Calculated properties

Calculations on an m-Hf0.5Zr0.5O2 (-111) slab in vacuum (P21/c, 6 cation layers) (Hf and Zr in alternate planes, bare, doped with 1 Be for Hf and 1 O vacancy per 44 Å² cell, dopants in the second cation layer) with LDA on r2SCAN+rVV10 geometries (remark: the same calculation in r2SCAN+rVV10 missed its lab check; includes a move of the O vacancy to the surface) yield an E(Be at site) − E(Be at mid-film), negative if favorable of -0.760 eV per Be.
Calculations on the 6-cation-layer rutile (P42/mnm) TiO2(110) slab in vacuum (2×1 cell, bare, doped with 1 Be for Ti and 1 O vacancy per 38 Å² cell, dopants in the second cation layer) with PBEsol on r2SCAN+rVV10 geometries (remark: the same calculation in r2SCAN+rVV10 missed its lab check) yield an E(Be at site) − E(Be at mid-film), negative if favorable of 0.245 eV per Be.